First-principles data

| Formula | Space group | Case | Functional | Remark | Result |
|---|---|---|---|---|---|
| A15 Ti$_{3}$Sb | - | - | r2SCAN+D3(BJ) | - | near-Fermi-level density of states (DOS, window half-width ≈ 0.2 eV) 1.555 states/eV per atom |
| orthorhombic Sr$_{2}$CdSi | No. 38 | - | DFT (LDA) | - | near-Fermi-level density of states (DOS, window half-width ≈ 0.2 eV) 0.743 states/eV per atom; average Fermi velocity 2.156 10⁵ m/s |
| tetragonal VAg | No. 129 | at 16 GPa | r2SCAN-L | - | near-Fermi-level density of states (DOS, window half-width ≈ 0.2 eV) 0.950 states/eV per atom; average Fermi velocity 3.196 10⁵ m/s |
| hexagonal ScPt$_{2}$Zn$_{3}$ | No. 191 | -0.5% biaxial strain in the (0001) plane | WC | - | near-Fermi-level density of states (DOS, window half-width ≈ 0.2 eV) 0.547 states/eV per atom |
| alpha-Ti | No. 194 | +2.4% biaxial strain in the (10-10) plane | AM05 | - | near-Fermi-level density of states (DOS, window half-width ≈ 0.2 eV) 1.213 states/eV per atom; average Fermi velocity 2.582 10⁵ m/s; ΔE vs. the undeformed cell 10.77 meV atom⁻¹; mean biaxial stress (tension positive) 4.424 GPa |
| rhombohedral Ga$_{4}$AlNSb$_{4}$ | No. 160 | - | OFR2 | - | near-Fermi-level density of states (DOS, window half-width ≈ 0.2 eV) 0.133 states/eV per atom |
| tetragonal CaMgIn | No. 129 | at 2 GPa | DFT-r2SCAN | doubtful | near-Fermi-level density of states (DOS, window half-width ≈ 0.2 eV) 0.360 states/eV per atom |
| SrYAu2Ga2 | P-3m1 | - | rSCAN | - | near-Fermi-level density of states (DOS, window half-width ≈ 0.2 eV) 0.475 states/eV per atom |